Computed values

## O⁻ + SeOCl2⁺ ion-pair channel of gas-phase SeO2Cl2 under electron impact
ωB97M-V//ωB97X-D3(BJ) results
remark: not checked against measurements; unsure, as CCSD(T) disagrees
thermochemical threshold energy at 0 K: 11.39 eV

## XeF2 adsorbate on dimerized Si0.5Ge0.5(100), 2×1 reconstruction, every dimer atom carrying exactly one Cl, adsorbed as the whole molecule, 0.82 per square nanometre
ωB97M-V//r2SCAN+rVV10 results
remark: not checked against measurements; one random arrangement of the alloy; at best metastable, as a reacted form is lower in r2SCAN+rVV10
adsorption energy (negative if bound): -0.52 eV

## a-Al2O3/a-InGaZn4O7 stack, Al atom (bonded to 4 O at 1.70 to 1.79 Å; 5.5 Å into the amorphous Al2O3 from the interface) in a stack
HSE06 ΔSCF results
remark: atoms' shifts narrowly missed their lab check; one small model of the interface; the frozen core made Al's shifts 12% off in test molecules
core-level Al 2p binding-energy shift (relative to the mean line inside the amorphous Al2O3): -0.40 eV

## Si(100)-(2×1), with one H on each dimer atom, etch step Cl2(g) → Cl (on a further Si and a further Si) + Cl (on a further Si), with the surface's Si-Si parted (the first reaction of Cl2 near the Si-Si back bond of (*Si)SiCl3; once the site has reacted with 2 HCl), 1.18 nm² cell
transition-state theory on HSE06-D3(BJ)//r2SCAN+rVV10 results
remark: r2SCAN+rVV10 missed its lab check on barriers; a lower path may exist; another bond may react more easily
log10 of the rate of crossing the barrier in s⁻¹ (from the gas at 1 Torr, per free site, 25 °C): -3.7
log10 of the rate of crossing the barrier in s⁻¹ (from the gas at 1 Torr, per free site, 250 °C): -1.1
log10 of the rate of crossing the barrier in s⁻¹ (from the gas at 1 Torr, per free site, 600 °C): 0.5
log10 of the rate constant of crossing the barrier in s⁻¹ (from the adsorbed state, 25 °C): 1.6
log10 of the rate constant of crossing the barrier in s⁻¹ (from the adsorbed state, 250 °C): 6.0
log10 of the rate constant of crossing the barrier in s⁻¹ (from the adsorbed state, 600 °C): 8.3

## SiOCH model surface of methylated a-SiO2 (2.8 Si-CH3/nm², 1.4 OH/nm²), reaction Ru(chd)(CO)3 → Ru(chd)(CO)2* + CO (Ru(chd)(CO)3 = tricarbonyl(1,3-cyclohexadiene)ruthenium) at a full inhibitor layer of bis(dimethylamino)dimethylsilane (bound by SiMe2(NMe2)2 + H* → SiC4H12N* + C2H7N; 0.7 per nm²), lateral cell area: 1.45 nm²
optB88-vdW//r2SCAN+rVV10 results
remark: not checked against measurements; a spectator ligand has slipped on or left its metal; from a constrained structure, not a true saddle; one patch of a glass that a learned potential made; the constraint may raise the top; the slab may have a lower form; the true top may be higher
transition-state energy (relative to the separated reactants): 1.42 eV
activation barrier (from the adsorbed state): 2.26 eV
shift of the transition-state energy by the inhibitor (inhibited less uninhibited surface, each at its best site): 0.76 eV

## (Zn, Hf)-codoped w-GaN with Zn on 4.17% and Hf on 4.17% of cation sites, stress-free, Ga44Zn2Hf2N48 SQS supercell, one configuration
GGA-PBEsol results
remark: the same calculation in r2SCAN+rVV10 missed its lab check
optical permittivity perpendicular to c: 5.98
optical permittivity along c: 6.20

## BH2OC(CH3)(CHC(CH3)(O))/Rh(211)
detailed balance with unit sticking on rev-vdW-DF2 results
remark: this method missed its lab check on binding energies; some starts fell apart, so it may be short-lived
log10 of the desorption rate constant in s⁻¹ (200 °C): -9.9
log10 of the desorption rate constant in s⁻¹ (300 °C): -4.8
log10 of the desorption rate constant in s⁻¹ (400 °C): -1.4

## the gas-phase dissociation SiF3(OiPr)⁺ → SiF3⁺ + OiPr
ωB97M-V//ωB97X-D3(BJ) results
remark: not checked against measurements
dissociation energy at 0 K: 4.10 eV

## S substituting for Si at the B20 CoSi(001)/O-terminated α-quartz SiO2(0001) coincidence interface, areal solute density 1/1.54 nm⁻², commensurate 8:7 surface cells, θ = 0°, ε(SiO2) = 2.9%, 1.8%
r²SCAN results
remark: this method missed its lab check; an idealized interface, with no sites tried inside the SiO2; the partner has distorted; the host has moments that may be an artifact; the interface was relaxed in a higher electronic state; the conductor would break within itself first; the fracture surfaces are metastable; the bare oxygen-rich face may have a lower form
Rice-Wang change in the work of separation per solute atom (negative if embrittling) (solute on the CoSi fracture surface): -1.55 eV
change in the work of separation per area (solute on the CoSi fracture surface): -0.16 J/m²

## amorphous InGaZnO4 with a surface OH concentration of 6.9 per nm², reaction O-H* + O-AlEt2* → (O)2AlEt* + C2H6 (later ligand exchange; following O-H* + AlEt3 → O-AlEt2* + C2H6; the grafted Al is bonded to one O and one OH of the surface), 1.16 nm² slab cell
RPBE//r2SCAN+rVV10 results
remark: r2SCAN+rVV10 missed its lab check on barriers; one patch of a glass that a learned potential made; other bonds change too; the products lie above the transition state; the saddle covers only part of the step
activation barrier (from the start of the path): 0.66 eV
overall barrier (largest rise from any state to a later one, desorption included): 1.21 eV

## the gas-phase ion-pair formation e⁻ + SiH(vinyl) → Si(vinyl)⁺ + H⁻ + e⁻
B2GP-PLYP-D3(BJ)//ωB97X-D3(BJ) results
remark: not checked against measurements
thermochemical threshold energy at 0 K: 9.39 eV

## amorphous In-Ga-Zn oxide (In:Ga:Zn = 5:1:3), O atom (bonded to 2 In and 2 Zn; 3.29 Å from the defect) at an O vacancy (charge +2; the missing O was bonded to 3 In and 1 Ga; nearest metals In at 2.3 Å, In at 2.3 Å, Ga at 2.5 Å, In at 2.6 Å and In at 3.4 Å)
r²SCAN results
remark: such values missed their lab check; a learned potential made the glass
quadrupole coupling C_Q of ¹⁷O: -3.12 MHz
field-gradient asymmetry η: 0.41

## bixbyite indium oxide, boron-for-indium substitution (BIn), B displaced from the C2 In site (B_i–V_In-like), q = 0, 1×10²⁰ defects/cm³
PBEsol (partly with r2SCAN force constants) + T-matrix and Boltzmann transport results
remark: the same calculation in r2SCAN missed its lab check
mean phonon-defect scattering rate from the force-constant change alone (0.5 THz): 0.21 ns⁻¹
mean phonon-defect scattering rate from the force-constant change alone (1 THz): 4.1 ns⁻¹
mean phonon-defect scattering rate from the force-constant change alone (1.5 THz): 41 ns⁻¹
mean phonon-defect scattering rate from the force-constant change alone (2 THz): 110 ns⁻¹
mean phonon-defect scattering rate from the force-constant change alone (3 THz): 120 ns⁻¹
mean phonon-defect scattering rate from the force-constant change alone (4 THz): 120 ns⁻¹

## the gas-phase dissociative ionization e⁻ + SiH2=NH → SiH2N + H⁺ + 2 e⁻, parent molecule: silanimine
PBE0-D3(BJ)//ωB97X-D3(BJ) results
remark: not checked against measurements
thermochemical threshold energy at 0 K: 18.14 eV

## bare Mo(110) surface, bis(tert-butylimido)bis(dimethylamido)molybdenum adsorbed on a full inhibitor layer of butanal (bound by butanal → C4H7O* + ½ H2; 5.9 per nm²), less one molecule per cell,, lateral cell area: 1.54 nm²
r2SCAN+rVV10 results
remark: not checked against measurements
molecular adsorption energy (negative if bound): -0.74 eV

## isolated slab with 4 metal-atom layers built from bulk ferroelectric Pca21 ZrO2 in the (001) orientation, [001] polar axis, fluorine replacing oxygen 2 for 1, 2 O replaced per 27 Å² on each face, face polarity from the unrelaxed cut
r2SCAN+rVV10 results
remark: not checked against measurements; the film left that phase as it relaxed, and what it became depends on the search
effective coordination number in cation layer 1 (counted from the polarization's positive face): 6.9
effective coordination number in cation layer 2 (counted from the polarization's positive face): 6.7
effective coordination number in cation layer 3 (counted from the polarization's positive face): 6.7
effective coordination number in cation layer 4 (counted from the polarization's positive face): 6.9

## the gas-phase reaction Al(iPr-amd)(C2H5)2 → Al(CH3CH(CH3)NC(CH2)NCH(CH3)CH3)(C2H5) + C2H6, iPr-amd: N,N'-diisopropylacetamidinate
RPBE//PBE0-D3(BJ) results
remark: the same calculation in ωB97M-V missed its lab check on main-group barriers
activation enthalpy at 298 K (one step): 243.6 kJ/mol

## Ti(NH3)Br4 on the mixed nitrogen/titanium-terminated TiN (100) surface
RPBE//rev-vdW-DF2 results
remark: the same calculation in rev-vdW-DF2 missed its lab check
formation energy (against Ti(s), HBr(g), NH3(g) and H2(g)): -7.18 eV

## SiF2(CH3)2/Ru(0001)
rev-vdW-DF2 results
zero-point energy change on adsorption: 0 eV
net Bader charge on the adsorbate: -0.06 e
work function change on adsorption (one adsorbate per 1.02 nm²): -0.34 eV
highest harmonic wavenumber of the adsorbate: 3023 cm-1

## boron arsenide (BAs) [F-43m, cubic], (111)[11-2] shear loading, all other σij = 0
r²SCAN results
true shear stress (at 21% shear strain): 17.3 GPa
true shear stress (at 24.5% shear strain): 18.4 GPa
true shear stress (at 28% shear strain): 19.4 GPa
true shear stress (at 31.5% shear strain): 20.0 GPa
true shear stress (at 35% shear strain): 20.6 GPa
true shear stress (at 38.5% shear strain): 20.8 GPa

## gaseous WH⁺, quintet, cation of: tungsten monohydride
ωB97X-D3(BJ) results
Hirshfeld charge on the W atom: 1.02 e
Hirshfeld charge on the H atom: -0.02 e
Hirshfeld spin population on the W atom: 3.99
Hirshfeld spin population on the H atom: 0.01

## gas-phase dissociative electron attachment e⁻ + BCl2(OiPr) → BCl2 + OiPr⁻
B2GP-PLYP-D3(BJ)//ωB97X-D3(BJ) results
remark: not checked against measurements
thermochemical threshold energy at 0 K: 4.13 eV

## clean Si(001)-(2×1) surface with a nearby Sn atom in the nearest equivalent top site without a bond to the reaction site, reaction SiH3CH3(g) → SiH2CH3* + H* (dissociative adsorption) at the two atoms of one dimer (bare Si and bare Si), 2.36 nm² slab cell
rev-vdW-DF2//r2SCAN+rVV10 results
remark: not checked against measurements
adsorption energy before reaction (negative if bound): -0.58 eV
reaction energy (from the separated reactants to the product): -2.07 eV

## missing O atom with H added, near the boundary of amorphous Al2O3 on amorphous InGaZnO4, depth in a-Al2O3 = 1.4 Å, relative to interface 2
HSE results
remark: one site in one model; the passivant doesn't stay bonded at the defect; its depth differs with its charge
net spin moment (charge state +3): 0.00 μB
length of the H atom's shortest bond, to O (charge state +3): 1.059 Å
intrinsic atomic orbital (IAO) charge of the H atom (charge state +3): 0.37 e